* CaOs<sub>2</sub>As<sub>2</sub> (space group I4/mmm): r²SCAN cell volume per atom 18.3 A^3/atom
* NaGa<sub>2</sub>Al<sub>2</sub> (space group I4/mmm): r²SCAN cell volume per atom 19.4 A^3/atom